Simulation summary

Formula  Case  Theory  d(Al–C) for the bond formed by the reaction [angstrom]  Mayer bond order (MBO) of the Al–C bond created during the reaction
transition state of the gas-phase ligand exchange Mo(CH2CHCH2)Cp(CO)2 + AlH(CH3)2 → MoHCp(CO)2 + Al(CH2CHCH2)(CH3)2  step 2 of 2 on the singlet surface  ωB97X-D3(BJ)  2.00  1.08